Computed values

## MgPt4Ga(118) surface (I4/mmm, No. 139)
DFT (r2SCAN) results
work function φ: 4.8 eV

## TaO2(NO3) (Immm, No. 71)
hybrid DFT (HSE06) results
calculated band-gap energy: 4.5 eV

## Ca3Sc4O9 (C2/m), (11-1) surface
DFT-PBEsol results
surface energy γ: 1.4 J/m^2

## ordered LaY2Ni2CuSi5Se0.25S0.75 (Fmm2, No. 42)
DFT (r2SCAN) results
mean atomic volume: 17 Å^3/atom

## Hf3C2Bi2 (R-3m)
DFT (r2SCAN) results
modulus of rigidity: 30 GPa
elastic modulus (E): 77 GPa

## BaCoN (Pnma, No. 62)
DFT (r2SCAN) results
volumetric mass density: 5.62 g/cm^3
energy above the convex hull of competing phases: -71 meV/atom
cohesive energy: 4.40 eV/atom

## CrTa12O33 (C2, No. 5), interstitial silver atom
DFT (r2SCAN) results
binding energy (BE) of one additional Ag atom: -0.66 eV
ΔV on adding one Ag atom: 1.5 Å3
Δμ_tot of the cell upon incorporation of a single Ag atom: 1 Bohr magnetons

## BaRh4Ir4Ga6Bi2 (P4/mmm)
DFT (r2SCAN) results
ΔH_f: -0.5 eV/atom

## RbHf5N6 (P63/mmc)
DFT (r2SCAN) results
area fraction of the dominant facet family in the Wulff shape: 75 %
flatness of the equilibrium crystal shape: 5.69
elongation of the equilibrium morphology: 1

## Be4PaN4 (I41/amd, No. 141)
DFT (r2SCAN) results
remark: the magnetic order is undecided
total magnetic moment per atom: 0.1 μ_B/atom

## SnI2 (P-3m1, No. 164)
HSE06+D3 results
total magnetic moment per atom: 0.0 μ_B/atom

## Dy3NiPd (C2/m, No. 12)
DFT (r2SCAN) results
remark: 4f moments left out
maximum on-site magnetic moment: 0.08 Bohr magnetons
magnetization: 0.04 T
Fermi-level spin polarization magnitude: 6 %
ferromagnetic stabilization energy relative to the lowest competing magnetic order: 9 meV per magnetic atom

## Ag20Bi2RhThF32 (I-42m, No. 121)
DFT (r2SCAN) results
volumetric mass density: 7.05 g/cm^3
energy above the convex hull of competing phases: 59 meV/atom
cohesive energy: 3.46 eV/atom

## CuVMoO6 (P-1, No. 2)
r²SCAN+U+rVV10 results
mean atomic volume: 11 Å^3/atom

## Ba4CaSiOTe2 (I4/mcm, No. 140)
hybrid DFT (HSE06) results
calculated lowest direct bandgap: 1.29 eV

## Li3Mg2Be2Al3S10 (I-42d, No. 122), neutral missing magnesium atom
DFT (r2SCAN) results
net moment change per monovacancy (ΔM_vac): 2 Bohr magnetons

## Ti4Pd20AgAu11In4 (P2, No. 3)
DFT (r2SCAN) results
total magnetic moment per atom: 0.0 μ_B/atom

## Ag2HgGeTe3Se (Cm, No. 8)
the study of doping limits (r²SCAN+rVV10, against HSE06's band edges) results
n-type Fermi-level pinning position below the conduction band edge: 0.07 eV
E_F − E_V at the p-type doping limit: 0.06 eV

## Pt8Zn (I4/mmm), (411) surface
DFT (r2SCAN) results
work function φ: 5.4 eV

## Zr19TiSnSb12N3 (Cm, No. 8)
DFT (r2SCAN) results
volumetric mass density: 7.59 g/cm^3
energy above the convex hull of competing phases: 57 meV/atom
cohesive energy: 5.42 eV/atom
DOS(E_F): 0.54 per eV per atom

## SrLa2O4 (Pnma, No. 62)
hybrid DFT (HSE06) results
calculated lowest direct bandgap: 4.74 eV

## A15 Nb3Ge(211) surface (Pm-3n, No. 223)
DFT (r2SCAN) results
surface energy γ: 2.0 J/m^2

## Cs2NdTbTe4 (P2/m, No. 10)
DFT (r2SCAN) results
volumetric mass density: 5.46 g/cm^3
energy above the convex hull of competing phases: 3 meV/atom

## Ta4Bi (P4/nmm, No. 129)
DFT (r2SCAN) results
ΔH_f: 0.0 eV/atom